{"compound": "cadmium zinc telluride Cd₂ZnTe₃", "space_group": "P3m1, No. 156", "system": "(0001)-plane biaxial strain: -2.4%", "method": "bond-order (force field)", "elastic strain energy [meV atom⁻¹]": 8.422, "mean in-plane stress (negative in compression) [GPa]": -1.731}
{"compound": "Cd2ZnSeTe2", "space_group": "Imm2", "system": "+4.5% shear strain between [010] and [001]", "method": "PET-OMat-S (machine-learned potential)", "elastic strain energy [meV atom⁻¹]": 4.235, "shearing stress [GPa]": 0.945}
{"compound": "tungsten molybdenum selenide WMoSe₄", "system": "2D form, uniaxial strain εyy = +1.2%, y in-plane and ⊥ shortest lattice vector", "method": "PET-OMat-S (machine-learned potential)", "elastic strain energy [meV atom⁻¹]": 1.365, "uniaxial stress (tension positive) [N/m]": 1.135}
{"compound": "B2 NiAl", "space_group": "Pm-3m", "system": "+2% uniaxial strain along [111], other dimensions held", "method": "EAM (force field)", "elastic strain energy [meV atom⁻¹]": 2.846, "uniaxial stress (tension positive) [GPa]": 3.131}
{"compound": "HfZrN2", "space_group": "P-6m2", "system": "-0.5% uniaxial strain along [1-100]", "method": "PET-OMAD-S (machine-learned potential)", "elastic strain energy [meV atom⁻¹]": 0.329, "uniaxial stress (tension positive) [GPa]": -1.889}
{"compound": "Ga2AlPAs2", "space_group": "Imm2", "system": "-1.2% uniaxial strain along [001]", "method": "DFT (PBE)", "elastic strain energy [meV atom⁻¹]": 0.836, "uniaxial stress (tension positive) [GPa]": -0.928}
{"compound": "W₃Se₅S", "system": "2D form, biaxially strained in plane by +2%", "method": "GFN1-xTB (tight binding)", "elastic strain energy [meV atom⁻¹]": 9.246, "mean normal membrane stress (tension positive) [N/m]": 2.313}
{"compound": "tungsten molybdenum oxide W₃MoO₁₂", "space_group": "I4mm, No. 107", "system": "(100)-plane biaxial strain: -0.75%", "method": "DFT (PBEsol)", "elastic strain energy [meV atom⁻¹]": 2.602, "mean in-plane stress (negative in compression) [GPa]": -3.644}
{"compound": "Ru₂PS₂Br", "space_group": "P2₁, No. 4", "system": "(001) biaxial strain, ε∥ = +2.25%, ε⊥ = 0", "method": "PET-MAD-S 1.6 (machine-learned potential)", "elastic strain energy [meV atom⁻¹]": 19.17, "mean in-plane stress (negative in compression) [GPa]": 7.830}
{"compound": "zinc palladium oxide ZnPdO₂", "space_group": "Pmna, No. 53", "system": "(010)-plane biaxial strain: +1%", "method": "MACE-MPA-0 (machine-learned potential)", "elastic strain energy [meV atom⁻¹]": 1.186, "mean in-plane stress (negative in compression) [GPa]": 1.512}
{"compound": "CuBr-IV", "space_group": "P4/nmm", "system": "+2.25% biaxial strain in the (001) plane, other dimensions held", "method": "PET-OMat-S+D3(BJ) (machine-learned potential)", "elastic strain energy [meV atom⁻¹]": 4.962, "mean in-plane stress (negative in compression) [GPa]": 1.603}
{"compound": "calcium copper oxide CaCu₂O₂", "space_group": "I4₁/amd, No. 141", "system": "strained +2.25% in shear between [110] and [001]", "method": "DFT (PBE)", "remark": "doubtful: the cell may not be fully relaxed", "elastic strain energy [meV atom⁻¹]": 0.240, "shearing stress [GPa]": 0.422}
{"compound": "tetragonal lithium metaborate", "system": "-1.5% uniaxial deformation along [001]", "method": "DFT (PBEsol)", "elastic strain energy [meV atom⁻¹]": 0.737, "uniaxial stress (tension positive) [GPa]": -2.013}
{"compound": "cubic diamond (carbon)", "system": "(001)-plane biaxial strain: +2.4%", "method": "DFT (PBEsol)", "remark": "doubtful", "elastic strain energy [meV atom⁻¹]": 19.67}
{"compound": "Ga₂PSb", "space_group": "R3m, No. 160", "system": "(112̄0) biaxial strain, ε∥ = -3.6%, ε⊥ = 0", "method": "PET-MAD-S 1.6 (machine-learned potential)", "elastic strain energy [meV atom⁻¹]": 33.36, "mean in-plane stress (negative in compression) [GPa]": -6.543}
{"compound": "NbMnC", "space_group": "Pnc2", "system": "+3.6% uniaxial strain along [001]", "method": "SevenNet-0 (machine-learned potential)", "elastic strain energy [meV atom⁻¹]": 5.141, "uniaxial stress (tension positive) [GPa]": 4.038}